Calculated properties

FeNi (No. 166) / PBE / density of states within about 0.2 eV of the Fermi level 0.909 states/eV per atom / mean Fermi velocity 3.441 10⁵ m/s / spin polarisation near the Fermi level -62.23 % / largest spin moment on one atom 2.551 μB; vs experimental value: Fe0.5Ni0.5 (alloy, Fm-3m): ordered moment 2.6 μB (for Fe, neutron diffraction and magnetometry)